Computed values

| Formula | Symmetry | Case | Functional | Remark | Result |
|---|---|---|---|---|---|
| hafnon (HfSiO₄) | - | hydrogen-fluorine pair (Hᵢ–F_O), charge -1, spin 1/2, about C1 symmetry, nucleus: Hf with 7 O at 2.16 to 2.34 Å and 1 F at 2.26 Å, with the most spin | DD-PBE0 on HSE06 geometries | hardly checked against measurements for such a metal; this charge is never the stable one; the orbital term is left out, and may be large; the isotropic part lacks core polarization | isotropic ¹⁷⁷Hf hyperfine coupling a -35.0 MHz; axial ¹⁷⁷Hf hyperfine coupling b (A∥ = a + 2b) -15.2 MHz |
| GaN(0001) with 75% of the surface Ga atoms terminated by NH₂ and 25% by NH₃ | - | etch step *Ga + *NH2 + HF(g) + HF(g) → *Ga-F + HF(g) + NH3(g) (HF turning NH2 into NH3, with a second HF as the proton's relay), 1.05 nm² slab cell | ωB97M-V//r²SCAN+rVV10 | not checked against measurements; a barrierless path may exist; a higher saddle may lie on the way; the polar slab has an unscreened field; the saddle covers only a later part of the step | activation barrier (from the start of the path) 1.36 eV; transition-state energy (relative to the separated reactants) -0.21 eV |
| NiSi2 | Fm-3m | Fe on Ni's site | RPBE on r²SCAN geometries | not checked against measurements | solution energy (against bulk Fe and bulk Ni) -0.53 eV |
| gaseous SnCl2I2 | - | name: dichlorodiiodotin | binary-encounter-Bethe (BEB) theory on G0W0 levels//ωB97X-D3(BJ) | not checked against measurements | electron-impact ionization rate coefficient (Maxwellian electrons, kT = 2 eV) 6.7e-16 m³/s; electron-impact ionization rate coefficient (Maxwellian electrons, kT = 3 eV) 5.7e-15 m³/s; electron-impact ionization rate coefficient (Maxwellian electrons, kT = 5 eV) 3.6e-14 m³/s; electron-impact ionization rate coefficient (Maxwellian electrons, kT = 10 eV) 1.7e-13 m³/s |
| orthorhombic NiSi | Pnma | As–N complex, with As substituting for Si and N sitting off-center in the Ni vacancy,, MnP prototype, 96-site cell, d_pair = 4.15 Å, d_sites = 3.48 Å, no host atom neighboring both defects, N adjacent to 3 Si + 1 Ni | r2SCAN meta-GGA | - | change in the relaxation volume on pairing -0.1 Å³; largest displacement of a host atom 0.39 Å; Bader charge of As -0.11 e; shortest As-Ni distance 2.31 Å; displacement of As off the lattice site 0.04 Å; Bader charge of N -2.19 e |
| a free-standing (-111) film of 6 cation layers cut from monoclinic (P21/c) ZrO2 | - | bare, doped with 1 Mg for Zr and 1 O vacancy per 44 Å² cell, dopants in the middle layers | LDA on r²SCAN+rVV10 geometries | not checked against measurements | solution energy (taking up rock-salt MgO and giving off monoclinic ZrO2) 2.080 eV per Mg; magnitude of the change on doping in the vacuum-level step 0.13 eV |
| cubic Ga₃AlP₄ | P4̄3m | tantalum interstitial, ordered alloy | r2SCAN meta-GGA | - | Bader charge of the Ta atom (defect charge +4) 1.49 e; Bader charge of the Ta atom (defect charge +2) 1.13 e; Bader charge of the Ta atom (defect charge +1) 1.00 e; Bader charge of the Ta atom (defect charge 0) 0.84 e; Bader charge of the Ta atom (defect charge -1) 0.71 e |
| atomic hydrogen adsorbed on rhodium (111) with hydrogen preadsorbed at 9.9 atoms/nm² | - | slab cell with a surface area of 1.01 nm² | RPBE//rev-vdW-DF2 | the same calculation in rev-vdW-DF2 missed its lab check on clean surfaces | formation energy (against H2(g)) -0.32 eV; change in adsorption energy from the clean surface (positive if weaker) 0.05 eV |
| *HN(CH₃)₂ → *CH₃NHCH₂ + *H on the Co/Si-terminated CoSi₂(110) facet | - | - | harmonic transition-state theory on RPBE//rev-vdW-DF2 | - | log10 of the forward rate constant in s⁻¹ (200 °C) 1.4; log10 of the forward rate constant in s⁻¹ (300 °C) 3.3; log10 of the forward rate constant in s⁻¹ (400 °C) 4.6; log10 of the backward rate constant in s⁻¹ (300 °C, per site at unit coverages) 4.7; log10 of the reaction probability per collision from the gas (300 °C) -10.3 |
| Mg and Ti co-doped wurtzite AlN (8.33% and 8.33% of cation sites, respectively) | - | (0001) film, +1% biaxial strain, Al₄₀Mg₄Ti₄N₄₈ SQS cell, homogeneous polarization switching via the h-BN-like structure | DFT (PBEsol) | the same calculation in r2SCAN+rVV10 missed its lab check; real films switch at far lower fields | intrinsic coercive field from the path's steepest slope (forward) 22.4 MV/cm; intrinsic coercive field from the path's steepest slope (backward) 21.4 MV/cm |
| the gas-phase abstraction Pt(CH3)2(CO)2 + OH → Pt(CH2)(CH3)(CO)2 + H2O | - | - | transition-state theory with Eckart tunneling on PW6B95-D3(BJ)//ωB97X-D3(BJ) | not checked against measurements; overstated, as the saddle lies below the reactants | log10 of the rate constant in cm³ molecule⁻¹ s⁻¹ (100 °C, high-pressure limit) -11.2; log10 of the rate constant in cm³ molecule⁻¹ s⁻¹ (200 °C, high-pressure limit) -11.5; log10 of the rate constant in cm³ molecule⁻¹ s⁻¹ (300 °C, high-pressure limit) -11.6; log10 of the rate constant in cm³ molecule⁻¹ s⁻¹ (400 °C, high-pressure limit) -11.7 |
| *SiI₂ → *SiI + *I on the Si/Ti-terminated Ti₅Si₃(0001) facet | - | - | harmonic transition-state theory on rev-vdW-DF2 | this method missed its lab check on barriers; the program warned about an electronic state; further bonds break past the saddle | log10 of the forward rate constant in s⁻¹ (200 °C) 2.4; log10 of the forward rate constant in s⁻¹ (300 °C) 4.2; log10 of the forward rate constant in s⁻¹ (400 °C) 5.5; log10 of the backward rate constant in s⁻¹ (300 °C, per site at unit coverages) -4.2; log10 of the reaction probability per collision from the gas (300 °C) 0.0 |
| tetragonal rutile SnO₂ | - | substitutional cobalt impurity at the tin site, charge 0, spin 1/2, about D2h symmetry, nucleus: Co with 6 O at 1.91 to 1.93 Å, part of the defect and with the most spin | DD-PBE0 on HSE06 geometries | not checked against measurements | quadrupole coupling eQVzz/h of ⁵⁹Co -132 MHz |
| amorphous InGaZnO4 of low density (4.75 g/cm³) | - | In atom (bonded to 5 O and 1 H; to 6 O without the defect; 2.07 Å from the defect) at an O vacancy holding two H (charge 0; as two H on metals; the missing O was bonded to 2 In, 1 Ga and 1 Zn; nearest metals In at 2.0 Å, Ga at 2.3 Å, Zn at 2.6 Å, In at 2.6 Å and Zn at 3.5 Å) | LAK on r²SCAN geometries | such values missed their lab check, which had only other elements; a learned potential made the glass; includes a lasting rearrangement of the glass | quadrupole coupling C_Q of ¹¹⁵In 180 MHz |
| MeCp(ads) + O(ads) → cyclo[C(CH₂)CHCHCHCH](ads) + OH(ads) on Ir(100) | - | - | harmonic transition-state theory on optB88-vdW//rev-vdW-DF2 | the same calculation in rev-vdW-DF2 missed its lab check on barriers; the barrier may be too low, as DFT didn't follow the whole path | log10 of the forward rate constant in s⁻¹ (200 °C, per site at unit coverages) 6.0; log10 of the forward rate constant in s⁻¹ (300 °C, per site at unit coverages) 7.0; log10 of the forward rate constant in s⁻¹ (400 °C, per site at unit coverages) 7.8; log10 of the backward rate constant in s⁻¹ (300 °C, per site at unit coverages) 4.0 |
| (2×2)-O_hcp/Ru(0001) at θ_O = 0.25 | - | C atom (in CH3O; bonded to 3 H and O) of the adsorbed product of the step MeOH → OMe* + H* (MeOH dissociates at a bond to H), adsorbate coverage of 0.99 per nm² | PBEsol ΔSCF on r²SCAN+rVV10 geometries | the product may have lower forms | core-level C 1s binding energy (from the Fermi level, calibrated to one measured line) 285.74 eV |
| aqueous reaction of water with the HfO₂ model cluster Hf(OH)₃-OHf(OH)₃ that breaks the Hf–O bond | - | 1 additional explicit water molecule(s), neat water, hydrolysis pathway | PBE0-D3(BJ)/SMD//B3LYP-D4 | this method missed its lab check; the change with temperature is unreliable; the metal has fewer neighbors than in many solids, so may react far more easily than its film; the metal may hold too few waters; ωB97M-V's barriers on metals are below measured ones; forms with a further bridge, which can be much lower, were left out | log10 of the Eyring rate per bond in s⁻¹ (80 °C, in pure water) 7.3; log10 of the Eyring rate per bond in s⁻¹ (160 °C, in pure water) 8.4 |
| beta-Ga₂O₃ | C2/m | substitutional lithium impurity at the gallium site, charge +1, spin 3/2, on the Ga site with 4 O at a mean 1.84 Å, about Cs symmetry, nucleus: O with 3 Ga at 1.85 to 2.01 Å, 4.91 Å from the atom with the most spin, mean of 2 alike | HSE06 hybrid DFT | the ground state is unsure | net p spin on the atom (in its PAW sphere) 0.128 electrons |
| orthorhombic HfO₂ | Pca2₁ | vacancy-silicon pair (Vac_O–Si_Hf), charge -3, spin 1/2, on the O site with 3 Hf at a mean 2.10 Å, about C1 symmetry, nucleus: Hf with 7 O at 2.06 to 2.26 Å, 5.48 Å from the atom with the most spin | DD-PBE0 on HSE06 geometries | hardly checked against measurements for such a metal; the electron may be partly the host's own; the orbital term is left out, and may be large; the isotropic part lacks core polarization | isotropic ¹⁷⁷Hf hyperfine coupling a 20.6 MHz; axial ¹⁷⁷Hf hyperfine coupling b (A∥ = a + 2b) 0.69 MHz |
| amorphous InGaO_x (In/Ga = 1/1) | - | O atom (bonded to 2 In and 1 Ga; 2.59 Å from the defect) at an O vacancy holding one H (charge +1; as H on metal; the missing O was bonded to 1 In and 2 Ga; nearest metals Ga at 1.6 Å, In at 2.2 Å, Ga at 2.8 Å, In at 3.4 Å and Ga at 3.6 Å) | r2SCAN meta-GGA | such values missed their lab check; a learned potential made the glass; includes a lasting rearrangement of the glass | quadrupole coupling C_Q of ¹⁷O 3.98 MHz; field-gradient asymmetry η 0.70 |
| amorphous GaZnO_x (Ga/Zn = 1/1) | - | O atom (neighbours Ga at 1.83 Å (which has 4 O), Ga at 1.88 Å (4 O), Ga at 2.11 Å (5 O)), pristine structure from quench run 7, 1 eV line broadening, absolute energy scale set by the measured peak of ZnO | LAK with a full core hole on r²SCAN geometries | such values missed their lab check; a learned potential made the glass | onset of the O K-edge absorption (where the cross-section reaches 0.25 Mb) 532.43 eV; centroid of the O K-edge absorption (over 528 to 548 eV) 538.57 eV; peak energy of the O K-edge absorption (1st of 3 peaks) 534.0 eV; peak energy of the O K-edge absorption (2nd of 3 peaks) 535.7 eV; peak energy of the O K-edge absorption (3rd of 3 peaks) 540.0 eV |
| cubic GaSb | F4̄3m | primary Ga recoil, individual trajectory, 144-atom cell, T = 0 K, struck atom bound to 4 Sb atoms and given 14.3 eV of kinetic energy, directed about 3° from [111] and 3° from the direction of a bonding partner, Sb atom 2.6 Å forward along the recoil axis at a lateral offset of 0.1 Å | PBEsol on r²SCAN geometries | not checked against measurements | energy stored in the relaxed damage 3.17 eV |
| BeO | P63mc | wurtzite structure, in tension along [0001], other stresses relaxed | r2SCAN meta-GGA | - | shortest Be-O distance (among the unstrained crystal's neighbours, at the highest stress) 1.63 Å; longest Be-O distance (among the unstrained crystal's neighbours, at the highest stress) 1.87 Å |
| anatase TiO₂ | - | yttrium-aluminum pair (Y_Ti–Al_Ti), charge -1, spin 1/2, about Cs symmetry, nucleus: O with 1 Al at 2.03 Å, 1 Ti at 2.16 Å and 1 Y at 2.34 Å, with the most spin | DD-PBE0 on HSE06 geometries | this charge is never the stable one | isotropic ¹⁷O hyperfine coupling a -42.7 MHz; axial ¹⁷O hyperfine coupling b (A∥ = a + 2b) -127 MHz; quadrupole coupling eQVzz/h of ¹⁷O -14.3 MHz; net spin on the atom (in its Voronoi cell) 0.867 electrons |